formula, symmetry, system, method, remark, e²Qq/h of ¹¹⁵In [MHz], Voronoi spin population of the atom [electrons]
InGaZnO4, P2/m, "Si on Ga's site next to interstitial F, Ga and Zn ordered in rows, charge +1, spin 1/2, about C1 symmetry, nucleus: In with 6 O at 2.15 to 2.25 Å, 4.93 Å from the atom with the most spin", r²SCAN on HSE06 geometries, "a lower, rearranged state exists", 185, -0.001
cubic diindium trioxide, -, "point defect Sc_In, charge +1, spin 1/2, on the In site with 6 O at a mean 2.19 Å, about C1 symmetry, nucleus: In with 6 O at 2.12 to 2.21 Å, 2.21 Å from the atom with the most spin", r²SCAN on HSE06 geometries, -, -92.8, -0.008